Calculated properties

mixed H/F-terminated Si(111) obtained by exchanging 5.2 H per nm² for F on the fully H-capped top Si atoms, one impact of a neutral 50 eV Ar atom, perpendicular incidence, target point 0.1 Å from the highest Si, line 0.10 Å from H lying 1.5 Å above the top and 0.10 Å from Si lying at the top, substrate at 0 K, depth zero at the host's highest atom and negative above it / r2SCAN molecular dynamics (remark: one trajectory, not a mean) / E_kin,slab(t = 386 fs) 2.57 eV
bare monoclinic HfO2(-111), one impact of a neutral 50 eV Ar atom, incident at 75° from the normal, on a line that passes 1.67 Å from Hf 0.9 Å below the top and 1.94 Å from O 0.4 Å below the top, slab at 0 K, depths below the host's highest atom, negative above it / r2SCAN molecular dynamics (remark: one trajectory, not a mean) / E_kin,slab(t = 0.8 fs) 0.00 eV / E_kin,slab(t = 5 fs) 0.00 eV / E_kin,slab(t = 9.2 fs) 0.00 eV / E_kin,slab(t = 13.4 fs) 0.00 eV / E_kin,slab(t = 17.6 fs) 0.00 eV / E_kin,slab(t = 21.7 fs) 0.00 eV